{"compound": "ZrHfO4", "space_group": "Pc", "system": "yttrium replacing zirconium (Y_{Zr}), polar orthorhombic phase, Hf and Zr in alternate (001) planes, charge 0, spin 1/2, about C1 symmetry, nucleus: O with 2 Hf at 2.05 to 2.28 Å and 1 Zr at 2.18 Å, 2.39 Å from the atom with the most spin", "method": "r2SCAN on HSE06 geometries", "remark": "a lower, rearranged state exists; in a test radical the isotropic part was over 25% off the all-electron value", "isotropic ¹⁷O hyperfine constant A_iso [MHz]": -46.5, "anisotropic ¹⁷O hyperfine coupling constant b (A∥ = a + 2b) [MHz]": -45.3}
{"compound": "adsorbed cyclo-C(CO)CHCHCHCH on the (100) surface of iridium", "method": "optB88-vdW//rev-vdW-DF2", "remark": "the same calculation in rev-vdW-DF2 missed its lab check", "adsorption energy, with more negative values meaning stronger binding [eV]": -3.90, "formation energy (gas-phase references: H2O, CH4, H2) [eV]": 5.16}
{"compound": "Pca2₁ Hf0.5Zr0.5O2 with 3.12% Sr on cation sites, compensated by vacancies on 1.56% of O sites", "system": "(111) film, equibiaxial strain -2%, one SQS realization, cell contents Zr16Hf15SrO63", "method": "r2SCAN+rVV10", "average bond distance of Sr to its bonded neighbors [angstrom]": 2.425}
{"compound": "N2H4* → 2 NH2* on F-precovered Mo(321) (10.8 F/nm²)", "system": "slab cell with a surface area of 1.11 nm²", "method": "rev-vdW-DF2", "remark": "this method missed its lab check on clean surfaces' barriers; the layer rearranges into a higher form than its reference, and a lower one may exist", "activation barrier relative to the adsorbed reactant [eV]": 0.76}